the Sn_3 cluster on a 1T-PtSe2 monolayer (unreacted with the surface) was studied in DFT (PBEsol) (remark: the same calculation in r2SCAN+rVV10 missed its lab check), where its heaped or upright form energy, taken relative to the flat-lying form equals 0.17 eV. a 6-atom Sb cluster on bare MgO(100) (unreacted with the surface) was studied in r2SCAN+rVV10 (remark: this method missed its lab check; the flat form isn't level), where its heaped or upright form energy, taken relative to the flat-lying form equals -1.77 eV. a 4-atom Ag cluster on bare RuO2(110) (unreacted with the surface) was studied in DFT (PBEsol) (remark: the same calculation in r2SCAN+rVV10 missed its lab check; the slab's magnetism may be an artefact), where its heaped or upright form energy, taken relative to the flat-lying form equals 0.37 eV. Within DFT (PBEsol), 6-atom Mg nucleus on a Mo(110) substrate (unreacted with the surface) (remark: the same calculation in r2SCAN+rVV10 missed its lab check; a larger cell may hold a lower, longer shape) is found to have a heaped or upright form energy, taken relative to the flat-lying form of 1.44 eV. a 3-atom Re cluster on β-Si3N4(10-10) with 4.5 NH2 and 4.5 NH per nm² (unreacted with the surface) was studied in rev-vdW-DF2 (remark: the same calculation in r2SCAN+rVV10 missed its lab check; may include a change of the surface itself; rests on an intact structure that is metastable against reacting with the surface; the program warned about an electronic state; the flat form isn't level), where its heaped or upright form energy, taken relative to the flat-lying form equals -0.04 eV. Within r2SCAN+rVV10, Ta_4 cluster on the clean ZrN(100) surface (unreacted with the surface) (remark: this method missed its lab check; the program warned about an electronic state) is found to have a heaped or upright form energy, taken relative to the flat-lying form of 3.04 eV. Within DFT (PBEsol), a 5-atom Pd cluster on bare rutile TiO2(110) (unreacted with the surface) (remark: the same calculation in r2SCAN+rVV10 missed its lab check; depends on the slab's thickness) is found to have a heaped or upright form energy, taken relative to the flat-lying form of -1.00 eV. Within DFT (PBEsol), a cluster of 3 Sn atoms on W(110) precovered with 0.5 ML of O at threefold sites in a (2×1) pattern (unreacted with the surface) (remark: the same calculation in r2SCAN+rVV10 missed its lab check) is found to have a heaped or upright form energy, taken relative to the flat-lying form of 0.83 eV.